Formula & Space group & Theory & Result \\
\hline
Tl$_{3}$CeBr$_{2}$Cl$_{6}$ & P2/m, monoclinic & r2SCAN+rVV10 & conduction-band density-of-states effective mass 20 mₑ; conduction band effective density of states N$_{c}$ at room temperature 2.2e+21 cm^-3; energy distance from the lowest conduction band to the next 0.11 eV; hole effective mass m$_{h}$* 2.8 mₑ; m*$_{DOS}$,h 2.5 mₑ; N$_{V}$ (300 K) 1e+20 cm^-3 \\
C4H10I3NOPb & P212121 & r2SCAN+rVV10 & conduction-band density-of-states effective mass 3.2 mₑ; conduction band effective density of states N$_{c}$ at room temperature 1.4e+20 cm^-3; energy distance from the lowest conduction band to the next 0.00 eV; hole effective mass m$_{h}$* 1.7 mₑ; m*$_{DOS}$,h 5.0 mₑ; N$_{V}$ (300 K) 2.8e+20 cm^-3 \\
IrFr$_2$Cl$_6$ & Fm$\bar{3}$m, cubic & r2SCAN+rVV10 & conduction-band density-of-states effective mass 2.6 mₑ; conduction band effective density of states N$_{c}$ at room temperature 1.1e+20 cm^-3; separation between the lowest conduction band and the next one of the same spin 2.23 eV; hole effective mass m$_{h}$* 9.6 mₑ; m*$_{DOS}$,h 14 mₑ; N$_{V}$ (300 K) 1.3e+21 cm^-3 \\
KNaNbCl$_{6}$ & P$\bar{3}$1c, trigonal & r2SCAN+rVV10 & conduction-band density-of-states effective mass 3.3 mₑ; conduction band effective density of states N$_{c}$ at room temperature 1.5e+20 cm^-3; separation between the lowest conduction band and the next one of the same spin 0.00 eV; energy of the opposite-spin conduction band minimum above the CBM 0.45 eV; hole effective mass m$_{h}$* 6.8 mₑ; m*$_{DOS}$,h 3.4 mₑ \\